| Crystal | Symmetry | Theory | Spectral width of the indefinite-permittivity range [eV] | Mean interband ε″ (800–2500 nm) |
|---|---|---|---|---|
| MgGa12Al6 | R-3 | DFT (r2SCAN) | 0.00 | 118 |
| La2InGa4Al3 | P-4m2 | DFT (r2SCAN) | 0.00 | 53 |
| Sr2AuZn4Ga3 | P-4m2 | DFT (r2SCAN) | 0.00 | 36 |
| Y2Pd3Ga4Al | P-4m2 | DFT (r2SCAN) | 0.00 | 35 |
| Mg3RhPd | Cmcm | DFT (r2SCAN) | 0.00 | 38 |
| ZrPt4Zn3 | Pmma | DFT (r2SCAN) | 0.00 | 38 |
| CeMgPd5P2 | P4/mmm | DFT (r2SCAN) | 0.00 | 40 |
| Ag6InSb | Pmm2 | DFT (r2SCAN) | 0.00 | 35 |